[r2SCAN meta-GGA] β-Ga2O3 (space group C2/m), Cr on Ga's site, on the 4i site with 6 O neighbours at a mean 2.00 Å: number of unpaired electrons in the +2 charge state = 1, number of unpaired electrons in the +1 charge state = 2, number of unpaired electrons in the 0 charge state = 3, local magnetic moment on the Cr atom in charge state +2, within its PAW sphere = 1.27 μB, local magnetic moment on the Cr atom in charge state +1, within its PAW sphere = 1.93 μB, local magnetic moment on the Cr atom in charge state 0, within its PAW sphere = 2.65 μB